{"formula": "Zr2Pt2Se7Te", "sg": "P3m1", "xc": "DFT-LDA", "computed band-gap energy [eV]": 0.00}
{"formula": "InFe2Nb", "sg": "Fm-3m, #225", "xc": "revTPSS", "volume per atom [Å³/atom]": 13.9}
{"formula": "CuAgAl2C2O2Cl8", "sg": "P1", "xc": "HSE06+BSE", "lowest direct exciton binding energy [eV]": 3.070, "EX (lowest bright state) [eV]": 3.625}
{"formula": "CuNCO", "sg": "Cmcm, #63", "xc": "r²SCAN+D3(BJ)", "density ρ [g cm⁻³]": 3.565, "avg. NN distance rNN [Å]": 1.386, "a-axis length [Å]": 3.931, "unit-cell parameter b [Å]": 10.00, "lattice parameter c [Å]": 5.004, "⟨d⟩ from the Cu site to its 2 NNs [Å]": 1.933}
{"formula": "InSc2F7", "sg": "Cmmm, #65", "xc": "GGA-PBEsol", "volume per atom [Å³/atom]": 14.2}
{"formula": "rhombohedral perovskite NiPrO3", "xc": "PBEsol+DMFT", "highest long-lived on-site d-electron moment in the paramagnetic (PM) phase [μB]": 0.590, "maximum short-time (τ = 0) d-shell moment [μB]": 1.360, "quasiparticle mass enhancement": 2.647}
{"formula": "Zn2MgBeS4", "sg": "P-42m, #111", "case": "-1.5% (100) biaxial strain, out-of-plane dimension fixed", "xc": "DD-r²SCANH", "computed Eg^dir [eV]": 4.980}
{"formula": "Nb3Ta3S4", "sg": "Amm2, #38", "xc": "HSE06+D3(BJ)", "remark": "doubtful: it relaxed to a cell whose proportions differ from the given one's by over 8%", "E_form [eV/atom]": -0.92}
{"formula": "Ga2CaS2Te2", "sg": "C2, #5", "xc": "PET-OMAD-S+D3(BJ) (machine-learned potential)", "remark": "without LO-TO splitting", "ω_max(Γ) [cm-1]": 358}
{"formula": "PdP2O6", "sg": "Pmna", "case": "+3% uniaxial strain along [100]", "xc": "HSE", "frequency of the lowest Γ-point optical mode (negative values denote imaginary frequencies) [cm-1]": 49.49}
{"formula": "W2NbTa", "sg": "Fm-3m, #225", "xc": "optB88-vdW", "E_form [eV/atom]": -0.08}
{"formula": "NiIr2", "sg": "P-3m1, #164", "xc": "DFT-LDA", "magnetization M [μB/atom]": 0.00}
{"formula": "PbSiS2Se2", "sg": "C2, #5", "xc": "vdW-DF-cx", "remark": "doubtful: it includes the strain energy of another functional's geometry", "E_form [eV/atom]": -0.30}
{"formula": "AlAgRb2I6", "sg": "Fm-3m, #225", "xc": "GGA-PBEsol", "compression modulus [GPa]": 24}
{"formula": "YLa3Se6", "sg": "P3m1, #156", "xc": "DFT-LDA", "E_form [eV/atom]": -1.89}
{"formula": "ZnMgSSe", "sg": "P-4m2, #115", "case": "+3% (001) biaxial strain, out-of-plane dimension fixed", "xc": "r²SCAN", "static relative permittivity": 8.6}